DFT results

N at the Σ5 (310)[001] symmetric tilt boundary in body-centred cubic W, interstitial solute, areal density 6.3 nm⁻² / LAK + Landauer transport (remark: the same calculation in r2SCAN missed its lab check on pure metals' clean boundaries; the solute changed the boundary's structure; may not be converged) / additional specific resistance due to the solute: 0.46 fΩ m² / RA product: 1.74 fΩ m² / average electron reflection coefficient: 57.1 % / G/A (Landauer): 0.3281 ×10¹⁵ S/m²
Ta at the Σ5 (310)[001] symmetric tilt grain boundary in fcc Ir, substitutional at Ir site, 4.28 solute atoms/nm² / PBEsol + Landauer transport (remark: the same calculation in r2SCAN missed its lab check on pure metals' clean boundaries; may not be converged) / additional specific resistance due to the solute: 0.195 fΩ m² / RA product: 0.979 fΩ m² / average electron reflection coefficient: 66.8 % / G/A (Landauer): 0.6825 ×10¹⁵ S/m²